Simulation summary

[PBEsol + Landauer transport] interstitial oxygen impurity at the Σ17 asymmetric grain boundary (1 -5 5)/(-7 -1 1) in body-centred cubic molybdenum, misorientation angle 61.9°, site no. 32 of 60 in order of increasing energy from a machine-learning potential, 0.71 solutes per nm² (remark: the same calculation in r2SCAN missed its lab check on pure metals' clean boundaries): ΔγGB (specific resistance change from the clean GB) = 0.059 fΩ m², ASR (area-specific resistance) = 0.958 fΩ m², mean reflection coefficient for electrons arriving from the (1 -5 5) grain = 53.2 %, mean reflection coefficient for electrons arriving from the (-7 -1 1) grain = 55.5 %, area-normalised Landauer conductance, G/A = 0.5675 ×10¹⁵ S/m²
[PBEsol + Landauer transport] Mg at the Σ17 (410)[001] symmetric tilt grain boundary in fcc Cu, substitutional at Cu site, 1.26 solute atoms/nm² (remark: the same calculation in r2SCAN missed its lab check on pure metals' clean boundaries; may not be converged): ΔγGB (specific resistance change from the clean GB) = 0.002 fΩ m², ASR (area-specific resistance) = 0.130 fΩ m², mean electron reflectivity = 12.9 %, area-normalised Landauer conductance, G/A = 0.9915 ×10¹⁵ S/m²
[r2SCAN + Landauer transport] Ta at the (20-21)[1-210] symmetric tilt grain boundary in hcp Ru, substitutional at Ru site, 4.18 solute atoms/nm² (remark: this method missed its lab check on pure metals' clean boundaries; may not be converged): ΔγGB (specific resistance change from the clean GB) = 0.12 fΩ m², ASR (area-specific resistance) = 0.586 fΩ m², mean electron reflectivity = 46.8 %, area-normalised Landauer conductance, G/A = 0.7988 ×10¹⁵ S/m²